DFT results

amorphous SiO2 with 4.1×10¹⁴ OH/cm², reaction Ru(PhEt)(Et-chd) → Ru(PhEt)* + Et-chd (Ru(PhEt)(Et-chd) = (1-ethyl-1,4-cyclohexadiene)(ethylbenzene)ruthenium) at a full inhibitor layer of (dimethylamino)trimethylsilane (bound by SiMe3(NMe2) + H* → SiC3H9* + C2H7N; 2.8 per nm²), supercell area 1.45 nm², p_gas = 10 Pa / transition-state theory on r²SCAN+rVV10 (remark: not checked against measurements; a higher saddle may lie on the way; crowded by its periodic images; from a constrained structure, not a true saddle; one patch of a glass that a learned potential made; other bonds change too; the constraint may raise the top; the slab has a lower form; the top is only rough; with estimated vibrations) / log10 of the net turnover frequency in s⁻¹ at 150 °C, neglecting competing reactions: -43.2 / log10 of the net turnover frequency in s⁻¹ at 250 °C, neglecting competing reactions: -35.4 / log10 of the net turnover frequency in s⁻¹ at 350 °C, neglecting competing reactions: -30.0
bare TiN(100), reaction [C2H3O2]* + MoO2Cl2 → Cl* + [C2H3O2]MoO2Cl* at a full inhibitor layer of acetic acid (bound by AcOH → C2H3O2* + ½ H2; 5.6 per nm²), 1.78 nm² cell, gas at 10 Pa / transition-state theory on rev-vdW-DF2//r²SCAN+rVV10 (remark: not checked against measurements; from a constrained structure, not a true saddle; in the adsorbed product the ligand only bridges to the surface; the adsorbed precursor is ionized, so this holds only at about one per cell; the product can fall back, so it assumes a further step that takes 1 s; with estimated vibrations) / log10 of the net turnover frequency in s⁻¹ at 250 °C, neglecting competing reactions: -17.5 / log10 of the net turnover frequency in s⁻¹ at 400 °C, neglecting competing reactions: -17.0 / log10 of the net turnover frequency in s⁻¹ at 550 °C, neglecting competing reactions: -16.7